## bare W(110) against amorphous Si3N4 having 4.3 NH2 and 4.3 NH sites per nm², initial uptake of TaCl5 after the inhibitor aniline (100 Pa; a full layer wherever it stays), precursor at 10 Pa
transition-state theory on rev-vdW-DF2//r2SCAN+rVV10 (no better than guessing on published processes) results
remark: this method missed its lab check on sticking probabilities; first steps on ideal surfaces, not a film's selectivity; one patch of a glass that a learned potential made; the slab has a lower form; this approach missed its lab check on selectivity; uptake on W(110) may be too high
log10 of the relative uptake rate on W(110) versus Si3N4 at 250 °C: 0.0
log10 of the relative uptake rate on W(110) versus Si3N4 at 400 °C: 0.0
log10 of the relative uptake rate on W(110) versus Si3N4 at 550 °C: 0.4